DFT results

crystal	symmetry	functional	E_form [eV/atom]
rubidium copper vanadium telluride Rb2CuVTe4	#70	r2SCAN+rVV10	-0.72